Simulation summary

Calculations on P at the Σ19(331)[1-10] STGB in fcc Cu (solute swapped for a Cu atom 0.9 Å from the plane of the boundary, one per 1.11 nm² of boundary area) with r2SCAN meta-GGA (remark: this method missed its lab check) yield a segregation energy ΔE<sub>seg</sub> from a bulk Cu substitutional site (negative if bound) of -0.53 eV.